{"formula": "Sr2RuSnO6", "sg": "I4/m", "xc": "RPBE", "calculated E_g [eV]": 0.00}
{"formula": "L12 Pt3Cd (111) surface", "case": "slab thickness = 11.5 Å", "xc": "DFT (PBEsol)", "calculated E_g [eV]": 0.00}
{"formula": "Ti", "case": "(0001) film, about 12 Å thick, with Cu for the outermost Ti", "xc": "PBEsol+SOC", "calculated E_g [eV]": 0.00}
{"formula": "fcc Co (111) surface", "case": "slab thickness = 6.0 Å", "xc": "PW91", "calculated E_g [eV]": 0.00, "observed": "bulk Co (A1, Fm-3m): band gap = 0 eV (metallic, no gap)"}